DFT results

Formula  Symmetry  Case  Functional  Result
Y$_3$Si$_5$ON$_9$  Pbcm  -  r2SCAN meta-GGA  formation enthalpy -1.76 eV per atom
Rb3InO3  P21/c  O vacancy  the study of a defect (r²SCAN, against HSE06's band edges)  O vacancy formation energy under O-poor conditions with the Fermi level at mid-gap -0.25 eV